Simulation summary

Calculations on HfTiGe (#160) with PBE yield an average DOS within approximately ±0.2 eV of the Fermi level of 0.496 states/eV per atom and a ⟨vF⟩ of 2.331 10⁵ m/s.
Calculations on rock-salt InP (Fm-3m) with PW91 yield an average DOS within approximately ±0.2 eV of the Fermi level of 0.526 states/eV per atom.
With PBE+D3(BJ), we obtain for rocksalt LaTe an average DOS within approximately ±0.2 eV of the Fermi level of 0.682 states/eV per atom and a ⟨vF⟩ of 6.524 10⁵ m/s.
With PBEsol, we obtain for L11 PtCu an average DOS within approximately ±0.2 eV of the Fermi level of 0.419 states/eV per atom, a ⟨vF⟩ of 7.490 10⁵ m/s, a Voigt–Reuss–Hill shear modulus of 89.77 GPa, a Hill Young's modulus EH of 238.3 GPa, a single-crystal elastic constant C11 of 407.5 GPa and a single-crystal elastic constant C12 of 163.1 GPa.
Calculations on face-centered cubic Au with r²SCAN yield an average DOS within approximately ±0.2 eV of the Fermi level of 0.270 states/eV per atom, a ⟨vF⟩ of 14.26 10⁵ m/s, a Voigt–Reuss–Hill shear modulus of 18.33 GPa, a Hill Young's modulus EH of 52.90 GPa, a single-crystal elastic constant C11 of 168.7 GPa and a single-crystal elastic constant C12 of 147.0 GPa. Measurements on Au (Fm-3m) find a shear modulus of 27 GPa (polycrystal, pure, annealed), a Young's modulus of 78 GPa (isotropic), a C11 of 187 GPa (fcc, single crystal) and a C12 of 164.5 GPa (single crystal).
With vdW-DF, we obtain for Ti2CuGa (P4/mmm) (on the lattice of Ti2CuAl) an average DOS within approximately ±0.2 eV of the Fermi level of 1.007 states/eV per atom.
Calculations on TiAgAl2 (#156) with r²SCAN yield an average DOS within approximately ±0.2 eV of the Fermi level of 0.888 states/eV per atom, a ⟨vF⟩ of 2.422 10⁵ m/s, a polarization-averaged intraband plasma energy of 3.652 eV, an intraband plasma energy for polarisation parallel to the basal plane of 3.781 eV, an ωp ∥ c of 3.380 eV and an orientation-averaged ρλ product of 11.61 10⁻¹⁶ Ω m².
Calculations on V3Co (Pm-3n) (on the lattice of V3Ir) with PBEsol (remark: doubtful) yield an average DOS within approximately ±0.2 eV of the Fermi level of 0.821 states/eV per atom.
With PW91, we obtain for H-phase Ti2AlC an average DOS within approximately ±0.2 eV of the Fermi level of 0.346 states/eV per atom.
Calculations on NiZn3 (#123) with r²SCAN yield an average DOS within approximately ±0.2 eV of the Fermi level of 0.353 states/eV per atom, a ⟨vF⟩ of 6.772 10⁵ m/s, a polarization-averaged intraband plasma energy of 7.356 eV, an intraband plasma energy for polarisation parallel to the basal plane of 7.204 eV, an ωp ∥ c of 7.652 eV and an orientation-averaged ρλ product of 8.410 10⁻¹⁶ Ω m².
With PBEsol, we obtain for rocksalt YS (uniaxially strained by -1% along [110]) an average DOS within approximately ±0.2 eV of the Fermi level of 0.439 states/eV per atom, a ⟨vF⟩ of 8.960 10⁵ m/s, a polarization-averaged intraband plasma energy of 6.974 eV, an orientation-averaged ρλ product of 9.733 10⁻¹⁶ Ω m², a strain energy of 0.363 meV atom⁻¹ and a uniaxial stress (+ tensile, − compressive) of -0.694 GPa.
Calculations on tetragonal LaC2 (#139) (uniaxially strained by +1% along [110]) with RPBE yield an average DOS within approximately ±0.2 eV of the Fermi level of 0.345 states/eV per atom and a ⟨vF⟩ of 6.991 10⁵ m/s.